Simulation summary

HSE06 predicts that YCd3 [Cmcm] (r2SCAN structure, axes c < a < b) has a ρ₀λ product along a (constant mean free path approximation) of 20.2 ×10⁻¹⁶ Ω m², a ρλ along the b axis at constant λ of 17.9 ×10⁻¹⁶ Ω m², a product of bulk resistivity and electron mean free path for current along c, with constant mean free path of 11.8 ×10⁻¹⁶ Ω m² and a ρ×λ figure of merit (constant mean free path, from the isotropic average of the conductivity tensor) of 15.8 ×10⁻¹⁶ Ω m².
HSE06//r²SCAN+rVV10 predicts that initially bare amorphous HfO2, after adsorbing 7.5 HCl per nm² (1.20 nm² cell) (remark: a rebuilt layer, which a real surface needn't reach; one patch of a glass that a learned potential made) has an E_vac(modified) − E_vac(unmodified), each relative to the potential deep in the slab of -0.29 eV.
PBE0-D3(BJ)//ωB97X-D3(BJ) predicts that the gas-phase dissociative ionization e⁻ + Mo(NtBu)2Br → Mo(NtBu)2⁺ + Br + 2 e⁻ (remark: not checked against measurements) has a 0 K thermochemical threshold energy of 10.31 eV.
r²SCAN with HSE06 band edges predicts that a boron-for-copper substitution in cuprite Cu2O (Δμi = 0 for all elements, relative to the elemental phases) (remark: not checked against measurements) has a defect formation energy E^f for a mid-gap Fermi level of 0.50 eV and a thermodynamically stable charge state at EF = E_VBM + Eg/2 of 0.00 e.
r²SCAN on r²SCAN+rVV10 geometries gives a surface W atom (bonded to 10 W, and to O and C of the adsorbate; level with the adsorbate-free surface's top heavy atom; one of 3 alike) beside intact adsorbed Mo(CO)6 on uncovered (110) face of tungsten (coverage 0.88 per nm²) (remark: at best metastable, as a reacted form is lower) an initial-state Bader charge of W (no core hole) of 0.36 e, a W Bader charge (core-hole state, incl. hole charge) of -0.21 e and an initial-state W 4f7/2 CLS range over like atoms (max − min) of 0.08 eV.
transition-state theory on rev-vdW-DF2//r²SCAN+rVV10 gives bis(2,4-dimethylpentadienyl)ruthenium adsorbed on a full inhibitor layer of aniline (bound by aniline → C6H6N* + ½ H2; 1.9 per nm²), less one molecule per cell, on clean (0001) facet of Ru (1.57 nm² cell) (remark: not checked against measurements; with estimated vibrations) an activation energy for molecular desorption from the Arrhenius equation at 250 °C of 2.30 eV, a log10 of the molecular desorption rate constant in s⁻¹ at 150 °C of -7.7, a log10 of the molecular desorption rate constant in s⁻¹ at 250 °C of -2.5 and a log10 of the molecular desorption rate constant in s⁻¹ at 350 °C of 1.1.
r²SCAN + a Boltzmann size-effect model predicts that ZrCo2Si2 [I4/mmm] ((100) top surface, current along [010], single crystal with fully diffuse surfaces) (remark: not checked against measurements; its bulk resistivity comes from a calculation that missed its lab check) has a square-wire resistivity at 295 K and 5 nm linewidth of 52.5 uOhm cm, a square-wire resistivity at 295 K and 10 nm linewidth of 35.4 uOhm cm and a square-wire resistivity at 295 K and 20 nm linewidth of 26.1 uOhm cm.
DD-r²SCAN predicts that Cr_Si in β-Si3N4 (net spin 1 μB at charge +1 and 2 μB at charge 0) (remark: from an extrapolated curve; such barriers missed their lab check, and real ones can be far lower) has a classical hole capture barrier at charge 0 from the configuration coordinate diagram of 0.00 eV.
transition-state theory on r²SCAN+rVV10 predicts that the reaction Si-O + H2O → Si-OH + H-O of one molecule with one Si-O bond in Y2Si2O7 glass (at one 1.64 Å bond picked as typical, with the attacked Si bonded to 4 O, and the leaving O to 1 Si and 2 Y at angles of 97° and 124° to the bond) (remark: not checked against measurements; a learned potential made the glass; other bonds change too; the search is unsure in glasses with a metal; the highest of 2 saddles; a higher saddle may lie on the way; no tunnelling or back reaction) has a log10 of the reaction rate per bond in s⁻¹ at 400 °C, in equilibrium with the gas at 1 bar of -7.0 and a log10 of the reaction rate per bond in s⁻¹ at 900 °C, in equilibrium with the gas at 1 bar of -1.9.
HSE06 predicts that O_i in α-quartz SiO2 [P3221] (charge -1, spin 1/2, about C1 symmetry, nucleus: O with 2 Si at 1.70 to 1.82 Å, part of the defect and with the most spin) (remark: the sign means little, as η is near 1) has a CQ(¹⁷O) of -7.66 MHz and an asymmetry parameter of the electric-field-gradient (EFG) tensor of 0.90.
PBEsol on HSE06 geometries predicts that Si on In's site next to interstitial O in bixbyite In2O3 [Ia-3] (charge +2, spin 1/2, on the In site with 6 O at a mean 2.19 Å, about C1 symmetry, nucleus: O with 1 O at 1.32 Å and 1 Si at 1.87 Å, part of the defect and with the most spin) (remark: the sign means little, as η is near 1) has a CQ(¹⁷O) of -13.9 MHz.
rev-vdW-DF2 gives SiHOC(CH3)(CHC(CH3)(O))(ads) on Ir(211) a shortest O-Ir distance (adsorbate O, surface Ir) of 2.09 Å, a shortest C-Ir distance (adsorbate C, surface Ir) of 2.16 Å, a shortest Si-Ir distance (adsorbate Si, surface Ir) of 2.34 Å, a maximum C–C bond distance in the adsorbate of 1.51 Å, a maximum C-O bond length within the adsorbate of 1.40 Å and an O-Si bond length of the adsorbed species of 1.68 Å.
harmonic transition-state theory on r²SCAN+rVV10//rev-vdW-DF2 predicts that *SiClOH → *OH + *SiCl on the Si-terminated (112) facet of tetragonal-phase WSi2 (remark: the same calculation in rev-vdW-DF2 missed its lab check on barriers) has a base-10 logarithm of the forward reaction rate constant in s⁻¹ at 200 °C of 7.7, a base-10 logarithm of the forward reaction rate constant in s⁻¹ at 300 °C of 8.5 and a base-10 logarithm of the forward reaction rate constant in s⁻¹ at 400 °C of 9.1.
ωB97X-D3(BJ) gives gaseous Mg(OH)(OiPr)⁺ (doublet, cation of: hydroxo(isopropoxo)magnesium) a center-to-ligand d_min(Mg–O) of 1.723 Å, a maximum centre-to-ligand Mg–O distance of 1.920 Å and a bond angle ∠(O–Mg–O) of 176 degrees.
HSE06 ΔSCF on r²SCAN geometries predicts that an In atom (with a share of the trapped electrons; neighbours O at 2.08, 2.15 and 2.33 Å; nearest metal Zn at 2.64 Å; 1.46 Å from the defect) at an O vacancy holding one H (charge -1; as H on metal; the missing O was bonded to 1 In, 1 Ga and 1 Zn; nearest metals In at 1.5 Å, Ga at 1.7 Å, Zn at 1.9 Å, Zn at 3.4 Å and Zn at 3.4 Å) in amorphous InGaZnO4 of low density (5.24 g/cm³) (remark: not checked against measurements; a learned potential made the glass; metals trap two of the electrons, and in HSE06 such forms are almost never as stable as charge +1; without the cell's charged background, about 0.2 eV higher per unit of positive charge) has an In 3d core-level shift (CLS) from the mean In binding energy in the pristine film of -0.45 eV.
LAK + Landauer transport gives Ru substituting for Al at the Σ3 (111)[1-10] symmetric tilt grain boundary in CsCl-type RuAl (1.62 solute atoms per nm²) (remark: the same calculation in r2SCAN missed its lab check on pure metals' clean boundaries; may not be converged) a solute-induced increase in specific grain boundary resistance of -0.1 fΩ m², a resistance–area product (RA) of 1.43 fΩ m², a R̄ of 66.5 % and a Landauer–Büttiker conductance per unit area of 0.4648 ×10¹⁵ S/m².